## lanthanum and niobium co-doped tetragonal-phase HfO2 (P42/nmc), at 3.12% and 3.12% of cation sites, respectively, fully relaxed, single Hf30LaNbO64 SQS
PBEsol results
remark: the same calculation in r2SCAN+rVV10 missed its lab check; the tetragonal cell is distorted, and is tetragonal only on average
energy relative to the polar o-phase (Pca2_1): 55.1 meV per formula unit